## single gas-phase pair of neutral Be and Ar atoms, ΔE = E_pair − ΣE_atom, lowest electronic state identified
scalar-relativistic MP2 results
remark: not checked against measurements
interaction energy ΔE_int at 0.07 Å: 9334.1 eV
interaction energy ΔE_int at 0.1 Å: 5550.0 eV
interaction energy ΔE_int at 0.125 Å: 3916.9 eV
interaction energy ΔE_int at 0.15 Å: 2912.5 eV
interaction energy ΔE_int at 0.2 Å: 1787.0 eV
interaction energy ΔE_int at 0.25 Å: 1182.3 eV

## amorphous SiO2 with 4.1 OH per nm², reaction OH* + EtOH → OEt* + H2O (EtOH = ethanol), 1.45 nm² cell
HSE06-D3(BJ)//r2SCAN+rVV10 results
remark: not checked against measurements; one patch of a glass that a learned potential made; the slab has a lower form
net reaction energy with reactants and products at infinite separation: -0.16 eV

## rupture of the silicon–silicon bond in a SiH(SiH3)2-SiH3 cluster representing silicon by two molecules of HF in aqueous medium, reactants plus 3 explicit H2O, preformed etchant complex conc. 1 M, associative mechanism
LC-ωPBE-D3(BJ)/SMD//B3LYP-D4 results
remark: this method missed its lab check
Δ‡G at 25 °C (greatest increase from the reactants or any preceding local minimum): 148.6 kJ/mol
lg(k/s⁻¹) per bond from Eyring theory at 25 °C and c(preassociated etchant) = 1 mol/L: -13.2

## F at the Σ3 (111)[1-10] symmetric tilt grain boundary (coherent twin) in fcc Cu, substituting for Cu, 1.51 solute atoms per nm²
LAK + Landauer transport results
remark: the same calculation in r2SCAN missed its lab check on pure metals' clean boundaries; the solute hardly binds there; the solute's site lies off the boundary plane; may not be converged
solute-induced increase in specific grain boundary resistance: 0.161 fΩ m²
areal resistance: 0.187 fΩ m²
electron reflection coefficient R (mean): 17.2 %
ballistic Landauer conductance per unit area: 0.9226 ×10¹⁵ S/m²

## β-Si3N4(0001) with NH2 and NH coverages of 6.0 and 6.0 nm⁻², band of the bend of NH bonded to two Si (mixed with the umbrella of CH3 bonded to Si; one mode per cell) at the reacting site after the step N-H* + SiMe3(NMe2) → N-SiMe2(NMe2)* + CH4, lateral cell size 1.5 nm²
r2SCAN+rVV10 results
remark: such values missed their lab check in r2SCAN+rVV10; the product may have lower forms
harmonic wavenumber: 1256 cm^-1

## La2Ni2Zn in Immm, structure optimized with r2SCAN, axes chosen so that c > b > a
HSE06 + Boltzmann transport with a constant relaxation time results
remark: the same calculation in r2SCAN missed its lab check on Hall coefficients for a constant mean free path; a component's sign depends on the scattering that is assumed
ordinary RH at 295 K (H ∥ a, low-field limit, negative if electron-like): 5.87 ×10⁻¹⁰ m³/C
low-field ordinary Hall constant at 295 K for a field applied along the b direction (positive if hole-like): 4.40 ×10⁻¹⁰ m³/C
low-field ordinary RH (295 K, H ∥ c): 3.67 ×10⁻¹⁰ m³/C
directionally averaged low-field Hall coefficient R0 at T = 295 K: 4.65 ×10⁻¹⁰ m³/C

## transfer of one H atom from adsorbed cyclo[C(CH2CH3)(SiH)CHCHCHCH] to the surface, giving cyclo[C(CH2CH3)(Si)CHCHCHCH]*, on the silicon-terminated (111) facet of NiSi2
rev-vdW-DF2 results
r(Si···H) of the scissile bond in the transition structure: 1.83 Å
magnitude of the imaginary frequency at the transition state in the rigid-slab approximation: 626 cm^-1
net QTAIM charge on the adsorbate in the transition state: -0.31 e
zero-point energy correction to the forward activation energy: -0.11 eV

## short-circuited metal-ferroelectric-metal capacitor of P4mm BaTiO3(001) with RuO2-terminated SrRuO3(001) as the metal, 17 cation planes thick, ending in BaO, cubic perovskite SrRuO3 strained to fit the film, abrupt single-domain model, with Sr in place of all the outermost cations at its top interface
RPBE on r2SCAN+rVV10 geometries results
remark: not checked against measurements; sensitive to spin; a band edge may be pinned at the Fermi level; such voltages were far off in lab checks, mostly with the wrong sign
built-in bias Vbi (TE minus BE electron barrier, D = 0): 0.05 V

## O-deficient orthorhombic Pca2_1 Hf0.5Zr0.5O2 with uncompensated vacancies on 1.56% of the O sites, (111)-oriented film, ε = +2% (biaxial), one Hf16Zr16O63 special quasirandom structure, monodomain, x1 along the long cell axis, x3 along P referenced to fluorite
DFT (PBEsol) results
remark: not checked against measurements
piezoelectric strain coefficient d33,f of a clamped thin film, normal to the film plane: -1.12 pm/V

## CO_ad → Cad + O_ad on Al/Sc-terminated Al3Sc(111)
r2SCAN+rVV10//rev-vdW-DF2 results
remark: the same calculation in rev-vdW-DF2 missed its lab check; no saddle, as the path falls straight to the products
ΔE_max of the proposed path vs. adsorbed reactant: 0.33 eV
highest energy on the proposed pathway, relative to the vapour-phase reactant: -0.82 eV

## clean SrO-terminated (001) surface of tetragonal SrTiO3, etch step CF4(g) → CF3 (on 1 O and 1 Sr) + F (on 4 Sr and 1 Ti) (CF4 breaking its C-F bond), lateral cell area of 1.21 nm²
r2SCAN+rVV10 results
fluorine-carbon distance in the transition-state geometry, for the bond that breaks: 1.43 Å
ω_imag at the TS, lower bound on its absolute value: 378 cm^-1

## Cl at the coincidence interface of Mo(001) with TiN(001), most stable site, one solute atom per 0.79 nm², matched at 8:9 surface cells, rotated by 45°, TiN strained by -0.7% and -0.7%
r2SCAN meta-GGA results
remark: an idealized interface, with no sites tried inside the TiN
distance from the Cl solute to the nearest Ti atom: 2.49 Å
distance from the Cl solute to the nearest Mo atom: 2.56 Å
distance from the Cl solute to the nearest N atom: 2.93 Å
Cl solute charge from Bader analysis: -0.78 e
Voronoi volume of the Cl solute: 17.2 Å^3